DFT results

Q: What does r2SCAN+rVV10 give for Ta<sub>3</sub>Pd<sub>3</sub>Te<sub>14</sub> (#11)?
A: The Bader partial charge averaged over Pd sites is -0.21 e, the Bader partial charge averaged over Ta sites is 1.40 e and the Bader partial charge averaged over Te sites is -0.26 e.

Task: estimate the r2SCAN meta-GGA result for Hf<sub>4</sub>Ni<sub>3</sub>Rh (#25).
Answer: Bader partial charge averaged over Hf sites 1.52 e, Bader partial charge averaged over Ni sites -1.43 e and Bader partial charge averaged over Rh sites -1.79 e

Q: What does r2SCAN meta-GGA give for SrFe<sub>4</sub>Si<sub>6</sub> (#121)?
A: The Bader partial charge averaged over Sr sites is 1.25 e, the Bader partial charge averaged over Fe sites is -0.40 e and the Bader partial charge averaged over Si sites is 0.06 e.

Task: estimate the r2SCAN+rVV10 result for RbTlCdCl<sub>6</sub> (#149).
Answer: Bader partial charge averaged over Rb sites 0.89 e, Bader partial charge averaged over Tl sites 1.41 e, Bader partial charge averaged over Cd sites 1.23 e and Bader partial charge averaged over Cl sites -0.59 e

Q: What does r2SCAN meta-GGA give for VCr5Ir6 (Immm)?
A: The Bader partial charge averaged over V sites is 1.31 e, the Bader partial charge averaged over Cr sites is 0.95 e and the Bader partial charge averaged over Ir sites is -1.01 e.

Q: What does r2SCAN meta-GGA give for Mg2Al4Si5O18 (P1)?
A: The Bader partial charge averaged over Mg sites is 1.78 e, the Bader partial charge averaged over Al sites is 2.58 e, the Bader partial charge averaged over Si sites is 3.35 e and the Bader partial charge averaged over O sites is -1.70 e.

Q: What does r2SCAN+rVV10 give for Ca<sub>3</sub>MgSe<sub>4</sub> (#123)?
A: The Bader partial charge averaged over Ca sites is 1.49 e, the Bader partial charge averaged over Mg sites is 1.69 e and the Bader partial charge averaged over Se sites is -1.54 e.

Task: estimate the r2SCAN meta-GGA result for BaBi<sub>2</sub>Ta<sub>2</sub>O<sub>9</sub> (#36).
Answer: Bader partial charge averaged over Ba sites 1.58 e, Bader partial charge averaged over Bi sites 1.98 e, Bader partial charge averaged over Ta sites 3.01 e and Bader partial charge averaged over O sites -1.28 e